crystal & space group & system & theory & remark & result \\
\hline
RbO2F2 & C2/m & (010) surface, 6.6 Å film & HSE06 & - & density of states within about 0.2 eV of the Fermi energy 0.369 states/eV per atom \\
SnPtO4 & P2/m & Bi substituting for Sn, 1 in 4 & HSE06 & - & calculated largest spacing between adjacent energy levels near the Fermi level 0.471 eV; calculated energy separation between the highest filled and lowest empty states 0.000 eV \\
trigonal magnesium vanadium iodide Mg$_{2}$VI$_{6}$ & #162 & freestanding sheet, 2-layer & PBEsol+DMFT & - & maximum long-time d-shell magnetic moment in the paramagnetic phase 3.016 μB; max. d-shell μ$_{inst}$ 3.103 μB \\
Fe2PtNi & I4/mmm & (100) surface, 3.6 Å film & r2SCAN & - & net spin moment 1.91 μ_B/atom \\
orthorhombic TlGeI$_{3}$ & #62 & magnesium substituting for thallium, sublattice concentration 1/8 & optPBE-vdW & - & energy of substitution 0.61 eV \\
trigonal hafnium titanium niobium nitride HfTi$_{4}$NbN$_{6}$ & #156 & manganese substituting for titanium (site 1 of 4), sublattice concentration 1/16 & r2SCAN & doubtful: the cells may differ in a second way, such as a distortion that only some of them made, so their differences needn't come from the stated change & density of states within about 0.4 eV of the Fermi energy 0.385 states/eV per atom; spin polarization P close to the Fermi level -1.72 % \\
orthorhombic manganese cobalt aluminum boride Mn$_{2}$CoAl$_{2}$B$_{2}$ & #65 & - & PBEsol+DMFT & - & maximum long-time d-shell magnetic moment in the paramagnetic phase 0.428 μB; max. d-shell μ$_{inst}$ 1.872 μB; mass enhancement factor 1.620 \\
orthorhombic ZrTl$_{2}$Ga intermetallic & #69 & - & r2SCAN & - & calculated energy band gap 0.00 eV \\
rhombohedral indium gallium aluminum arsenide In$_{3}$Ga$_{3}$Al$_{2}$As$_{8}$ & #160 & neutral indium on the gallium site (site 1 of 3), 64 atoms per supercell & LDA & - & calculated energy separation between the highest filled and lowest empty states 0.000 eV \\
orthorhombic cadmium mercury zinc selenide CdHg$_{3}$ZnSe$_{5}$ & #44 & - & HSE06 & - & calculated lowest direct bandgap 0.521 eV \\
cobalt aluminum chloride CoAlCl$_{6}$ & - & freestanding sheet & LDA & - & electron affinity (EA) 5.58 eV \\
tetragonal germanium monophosphide(110) surface & - & thickness t = 7.5 Å & PBEsol & - & E$_{vac}$ − E$_{F}$ 4.63 eV \\
hexagonal hafnium palladium bismuth antimonide Hf$_{3}$Pd$_{3}$Bi$_{2}$Sb & #174 & - & PET-OMat-S (machine-learned potential) & - & E$_{f}$ -0.32 eV/atom \\
ThPtIn & P-62m & - & HSE03 & - & calculated energy band gap 0.00 eV \\
monoclinic titanium platinum silicide Ti$_{3}$Pt$_{4}$Si$_{4}$ & #12 & neutral titanium vacancy (14-fold site), 33 atoms per supercell & PBEsol & - & density of states within about 0.4 eV of the Fermi energy 0.481 states/eV per atom \\
orthorhombic ordered SrSe$_{0.25}$Te$_{0.75}$ & #65 & - & LAK & - & E$_{f}$ -1.99 eV/atom \\
monoclinic ordered Ta$_{0.5}$Nb$_{0.5}$Co & #11 & - & r2SCAN & - & minimum interatomic distance 2.523 Å \\
tetragonal Ti$_{4}$Hf$_{3}$C$_{3}$N$_{4}$ & #107 & oxygen substituting for nitrogen (site 2 of 4), 12.5% O doping & r2SCAN+SOC & - & density of states within about 0.4 eV of the Fermi energy 0.323 states/eV per atom \\
GeBi4S7 & Cm & Sb substituting for Bi (site 2 of 4), 1 in 12 & SevenNet-0 (machine-learned potential) & doubtful: it includes the strain energy of another functional's geometry & energy of substitution 0.11 eV \\
monoclinic lithium thallium chloride LiTlCl$_{4}$ & #12 & freestanding sheet, 2-layer & HISS & - & electron affinity (EA) 5.39 eV \\
rhombohedral lanthanum uranium oxide La$_{6}$UO$_{12}$ & #148 & neutral lanthanum vacancy, vs. pure elements, 38 atoms/cell & PBEsol & - & defect formation enthalpy ΔH$_{f}$ 13.24 eV \\
tetragonal Mg$_{4}$Sc$_{3}$Ag intermetallic & #123 & titanium substituting for scandium (14-fold site), sublattice concentration 1/12 & MS-B86bl & doubtful: it includes the strain energy of another functional's geometry & energy of substitution 0.53 eV \\
monoclinic Sn$_{3}$S$_{2}$Se$_{4}$ & #12 & freestanding sheet, 1 ML & GLLB-SC & - & calculated lowest direct bandgap 1.750 eV \\
PdSnSe4 & C2/m & sheet, 1 layer & r2SCAN+D3(BJ) & - & E$_{f}$ -0.28 eV/atom \\
Ca2AuO2Br & R-3m & neutral Au vacancy, 24-atom cell, from the pure elements & LDA & doubtful: it includes the strain energy of another functional's geometry & defect formation enthalpy ΔH$_{f}$ 2.37 eV \\
monoclinic cesium barium iodide Cs$_{2}$BaI$_{4}$ & #12 & neutral barium vacancy, vs. pure elements, 28 atoms/cell & PBEsol+D3(BJ) & doubtful: it includes the strain energy of another functional's geometry & defect formation enthalpy ΔH$_{f}$ 6.83 eV \\
ilmenite-type zinc metagermanate & #148 & iron substituting for germanium, sublattice concentration 1/8 & mBEEF & - & cell spin magnetic moment 2 μB; maximum local spin moment 1.765 μB \\
trigonal cobalt dibromide & #164 & freestanding sheet, 1 ML & HSE06 & - & net spin moment 1.00 μ_B/atom \\
ZrIrCuAl & F-43m & (110) surface, 8.9 Å film & MS1 & - & calculated energy band gap 0.00 eV \\
α-YSF & P4/nmm & (100) surface, 14.9 Å film & PET-OMAD-S (machine-learned potential) & - & surface energy σ 0.86 J/m2 \\
tetragonal strontium ruthenium silicide SrRuSi$_{3}$ & #107 & neutral silicon vacancy (4-fold site), 25 atoms per supercell & HISS & - & density of states within about 0.4 eV of the Fermi energy 0.396 states/eV per atom \\
MgCd2S3 & Immm & (010) surface, 10.7 Å film & BEEF-vdW & - & ionization energy 5.46 eV \\